Formula	Space group	Case	Method	Remark	Result	observed
tetragonal V2Fe2PtNi3	I4mm	-	PET-OMat-S (machine-learned potential)	-	GH 91.32 GPa; isotropic Young's modulus in the Voigt–Reuss–Hill (VRH) scheme 235.8 GPa; elastic modulus C11 236.8 GPa; elastic modulus C12 159.8 GPa; elastic modulus C13 143.8 GPa; elastic modulus C33 336.5 GPa	-
Rh	Fm-3m	-	MACE-MPA-0 (machine-learned potential)	-	GH 149.2 GPa; isotropic Young's modulus in the Voigt–Reuss–Hill (VRH) scheme 383.6 GPa; elastic modulus C11 441.1 GPa; elastic modulus C12 225.9 GPa; elastic modulus C44 185.8 GPa; ν (Hill average) 0.285	shear modulus 150 GPa (fcc), Young's modulus 386 GPa (293 K, 99% purity), C11 413 GPa (single crystal), C12 194 GPa (single crystal), C44 184 GPa (fcc, 300 K), Poisson's ratio 0.27
monoclinic Mg3HgZn2S6	Cm	-	PET-OMAD-S (machine-learned potential)	-	GH 19.69 GPa; isotropic Young's modulus in the Voigt–Reuss–Hill (VRH) scheme 53.42 GPa; ν (Hill average) 0.356; longitudinal wave speed cL in a polycrystal 4.828 km s⁻¹; isotropic aggregate VS 2.281 km s⁻¹; Debye characteristic temperature from elastic data 273.5 K	-
Ca3Al3Ge2NbO14	P321	on the lattice of Ca3Al3Si2NbO14	MACE-MPA-0 (machine-learned potential)	-	GH 39.93 GPa; isotropic Young's modulus in the Voigt–Reuss–Hill (VRH) scheme 107.1 GPa; elastic modulus C11 144.8 GPa; elastic modulus C12 85.32 GPa; elastic modulus C13 85.40 GPa; elastic modulus C33 234.5 GPa	-
InGeTe2	Imma	-	PET-MAD-S 1.6 (machine-learned potential)	-	GH 25.02 GPa; isotropic Young's modulus in the Voigt–Reuss–Hill (VRH) scheme 62.96 GPa; highest Gamma-point phonon wavenumber of the calculated cell 142.6 cm-1; energy relative to the R-3m ordering 1.552 meV per atom; ν (Hill average) 0.258; longitudinal wave speed cL in a polycrystal 3.447 km s⁻¹	-
orthorhombic Fe14AlPb	Cmmm	on the lattice of Fe14AlGe	r2SCAN	doubtful	GH 55.48 GPa; isotropic Young's modulus in the Voigt–Reuss–Hill (VRH) scheme 151.8 GPa; ν (Hill average) 0.368; longitudinal wave speed cL in a polycrystal 5.490 km s⁻¹; isotropic aggregate VS 2.508 km s⁻¹; Debye characteristic temperature from elastic data 368.1 K	-
tetragonal MoRh2	I4/mmm	-	MACE-MPA-0 (machine-learned potential)	-	GH 136.7 GPa; isotropic Young's modulus in the Voigt–Reuss–Hill (VRH) scheme 346.3 GPa; elastic modulus C11 460.6 GPa; elastic modulus C12 107.8 GPa; elastic modulus C13 170.6 GPa; elastic modulus C33 405.4 GPa	-
trigonal Ca2SeF2	P-3m1	-	LDA	-	GH 41.26 GPa; isotropic Young's modulus in the Voigt–Reuss–Hill (VRH) scheme 104.3 GPa; elastic modulus C11 113.5 GPa; elastic modulus C12 42.67 GPa; elastic modulus C13 53.46 GPa	-
trigonal Na2TiN2	P-3m1	on the lattice of Cu2TiN2	PET-MAD-S 1.6 (machine-learned potential)	doubtful: the result may have an error that comes from the set-up or the analysis	GH 50.61 GPa; isotropic Young's modulus in the Voigt–Reuss–Hill (VRH) scheme 128.8 GPa; elastic modulus C11 382.4 GPa; elastic modulus C12 154.7 GPa; elastic modulus C13 94.90 GPa; elastic modulus C33 43.96 GPa	-
tetragonal MoPt4Ni4	I4/mmm	-	PET-OMat-S (machine-learned potential)	-	GH 83.52 GPa; isotropic Young's modulus in the Voigt–Reuss–Hill (VRH) scheme 222.2 GPa; elastic modulus C11 337.3 GPa; elastic modulus C12 131.1 GPa; elastic modulus C13 180.2 GPa; elastic modulus C33 303.8 GPa	-
monoclinic AuAg2Sn4	C2/m	-	PET-OMAD-S (machine-learned potential)	-	GH 19.64 GPa; isotropic Young's modulus in the Voigt–Reuss–Hill (VRH) scheme 53.90 GPa; ν (Hill average) 0.373; longitudinal wave speed cL in a polycrystal 3.220 km s⁻¹; isotropic aggregate VS 1.451 km s⁻¹; Debye characteristic temperature from elastic data 172.4 K	-
rock salt indium nitride	-	on the lattice of HfN	CHGNet 0.3.0 (machine-learned potential)	-	GH 61.34 GPa; isotropic Young's modulus in the Voigt–Reuss–Hill (VRH) scheme 173.4 GPa; elastic modulus C11 461.5 GPa; elastic modulus C12 268.3 GPa; elastic modulus C44 44.88 GPa; ν (Hill average) 0.413	-
CdHg3Zn4Se8	P3m1	-	PBEsol	-	GH 19.20 GPa; isotropic Young's modulus in the Voigt–Reuss–Hill (VRH) scheme 51.71 GPa; elastic modulus C11 79.75 GPa; elastic modulus C12 44.27 GPa; elastic modulus C13 39.63 GPa; elastic modulus C33 102.0 GPa	-
cubic BaCaSc4O8	F-43m	-	rigid-ion Morse (force field)	-	GH 27.79 GPa; isotropic Young's modulus in the Voigt–Reuss–Hill (VRH) scheme 77.82 GPa; elastic modulus C11 147.9 GPa; elastic modulus C12 120.9 GPa; elastic modulus C44 44.83 GPa; ν (Hill average) 0.400	-
monoclinic In2Ga2Sb3As	Pm	-	PET-MAD-S 1.6 (machine-learned potential)	-	GH 25.15 GPa; isotropic Young's modulus in the Voigt–Reuss–Hill (VRH) scheme 64.16 GPa; ν (Hill average) 0.275; HV (empirical estimate) 3.798 GPa; longitudinal wave speed cL in a polycrystal 3.825 km s⁻¹; isotropic aggregate VS 2.130 km s⁻¹	-
tetragonal Ca2Li5Al2	P4/mmm	-	PET-OMAD-S (machine-learned potential)	-	GH 9.94 GPa; isotropic Young's modulus in the Voigt–Reuss–Hill (VRH) scheme 26.05 GPa; elastic modulus C11 57.53 GPa; elastic modulus C12 -2.42 GPa; elastic modulus C13 16.63 GPa; elastic modulus C33 31.04 GPa	-